gaseous ScCl2(NEt2), name: dichloro(diethylamido)scandium by binary-encounter-Bethe (BEB) theory on Hartree-Fock orbitals with an ωB97M-V threshold (remark: not checked against measurements) -> total EI cross section (70 eV) 21.7 Å², total EI cross section (100 eV) 21.2 Å², total EI cross section (200 eV) 16.8 Å², total EI cross section (500 eV) 9.81 Å², total EI cross section (1000 eV) 5.94 Å²
gaseous IrCl2(NH2), name: amidodichloroiridium by binary-encounter-Bethe (BEB) theory on G0W0 levels//ωB97X-D3(BJ) (remark: not checked against measurements) -> total EI cross section (70 eV) 16.8 Å², total EI cross section (100 eV) 16.2 Å², total EI cross section (200 eV) 12.7 Å², total EI cross section (500 eV) 7.41 Å², total EI cross section (1000 eV) 4.48 Å²
gaseous AsH2(SiH3), name: (silyl)arsine by binary-encounter-Bethe (BEB) theory on G0W0 levels//ωB97X-D3(BJ) (remark: not checked against measurements) -> total EI cross section (70 eV) 9.71 Å², total EI cross section (100 eV) 8.90 Å², total EI cross section (200 eV) 6.45 Å², total EI cross section (500 eV) 3.53 Å², total EI cross section (1000 eV) 2.08 Å²
gaseous FeCl(CO)4, name: tetracarbonylchloroiron by binary-encounter-Bethe (BEB) theory on G0W0 levels//ωB97X-D3(BJ) (remark: not checked against measurements) -> total EI cross section (70 eV) 18.2 Å², total EI cross section (100 eV) 18.7 Å², total EI cross section (200 eV) 16.2 Å², total EI cross section (500 eV) 10.3 Å², total EI cross section (1000 eV) 6.43 Å²
gaseous TeH(OtBu), name: (tert-butoxo)hydridotellurium by binary-encounter-Bethe (BEB) theory on Hartree-Fock orbitals with an ωB97M-V threshold (remark: not checked against measurements) -> total EI cross section (70 eV) 16.9 Å², total EI cross section (100 eV) 16.4 Å², total EI cross section (200 eV) 12.9 Å², total EI cross section (500 eV) 7.48 Å², total EI cross section (1000 eV) 4.52 Å²
gaseous IrMeCl3, name: trichloro(methyl)iridium by binary-encounter-Bethe (BEB) theory on G0W0 levels//ωB97X-D3(BJ) (remark: not checked against measurements) -> total EI cross section (70 eV) 19.8 Å², total EI cross section (100 eV) 19.0 Å², total EI cross section (200 eV) 14.9 Å², total EI cross section (500 eV) 8.64 Å², total EI cross section (1000 eV) 5.21 Å²
gaseous Al(OiPr), name: isopropoxoaluminium by binary-encounter-Bethe (BEB) theory on G0W0 levels//ωB97X-D3(BJ) (remark: not checked against measurements) -> total EI cross section (70 eV) 13.9 Å², total EI cross section (100 eV) 13.3 Å², total EI cross section (200 eV) 10.4 Å², total EI cross section (500 eV) 6.04 Å², total EI cross section (1000 eV) 3.64 Å²
gaseous SnF(dmamp), name: (1-dimethylamino-2-methyl-2-propoxo)fluorotin by binary-encounter-Bethe (BEB) theory on G0W0 levels//ωB97X-D3(BJ) (remark: not checked against measurements) -> total EI cross section (70 eV) 26.0 Å², total EI cross section (100 eV) 25.5 Å², total EI cross section (200 eV) 20.6 Å², total EI cross section (500 eV) 12.2 Å², total EI cross section (1000 eV) 7.43 Å²
gaseous CH2tBu, name: neopentyl radical by binary-encounter-Bethe (BEB) theory on G0W0 levels//ωB97X-D3(BJ) (remark: not checked against measurements) -> total EI cross section (70 eV) 14.7 Å², total EI cross section (100 eV) 14.2 Å², total EI cross section (200 eV) 11.2 Å², total EI cross section (500 eV) 6.47 Å², total EI cross section (1000 eV) 3.90 Å²
gaseous TeH(NHtBu), name: (tert-butylamido)hydridotellurium by binary-encounter-Bethe (BEB) theory on Hartree-Fock orbitals with an ωB97M-V threshold (remark: not checked against measurements) -> total EI cross section (70 eV) 18.0 Å², total EI cross section (100 eV) 17.3 Å², total EI cross section (200 eV) 13.4 Å², total EI cross section (500 eV) 7.71 Å², total EI cross section (1000 eV) 4.64 Å²
gaseous AsH(OH), name: hydrido(hydroxo)arsenic by binary-encounter-Bethe (BEB) theory on G0W0 levels//ωB97X-D3(BJ) (remark: not checked against measurements) -> total EI cross section (70 eV) 6.40 Å², total EI cross section (100 eV) 6.15 Å², total EI cross section (200 eV) 4.81 Å², total EI cross section (500 eV) 2.80 Å², total EI cross section (1000 eV) 1.69 Å²
gaseous TeBr3, name: tellurium tribromide by binary-encounter-Bethe (BEB) theory on G0W0 levels//ωB97X-D3(BJ) (remark: not checked against measurements) -> total EI cross section (70 eV) 18.2 Å², total EI cross section (100 eV) 16.8 Å², total EI cross section (200 eV) 12.3 Å², total EI cross section (500 eV) 6.75 Å², total EI cross section (1000 eV) 3.98 Å²
gaseous GeCl3(NiPr2), name: trichloro(diisopropylamino)germane by binary-encounter-Bethe (BEB) theory on G0W0 levels//ωB97X-D3(BJ) (remark: not checked against measurements) -> total EI cross section (70 eV) 32.6 Å², total EI cross section (100 eV) 31.4 Å², total EI cross section (200 eV) 24.5 Å², total EI cross section (500 eV) 14.1 Å², total EI cross section (1000 eV) 8.51 Å²
gaseous Ga(NMe2), name: (dimethylamido)gallium by binary-encounter-Bethe (BEB) theory on G0W0 levels//ωB97X-D3(BJ) (remark: not checked against measurements) -> total EI cross section (70 eV) 12.2 Å², total EI cross section (100 eV) 11.9 Å², total EI cross section (200 eV) 9.53 Å², total EI cross section (500 eV) 5.79 Å², total EI cross section (1000 eV) 3.61 Å²
gaseous SnMe3(CH2SiMe3), name: trimethyl(trimethylsilylmethyl)tin by binary-encounter-Bethe (BEB) theory on G0W0 levels//ωB97X-D3(BJ) (remark: not checked against measurements) -> total EI cross section (70 eV) 30.6 Å², total EI cross section (100 eV) 29.1 Å², total EI cross section (200 eV) 22.3 Å², total EI cross section (500 eV) 12.7 Å², total EI cross section (1000 eV) 7.58 Å²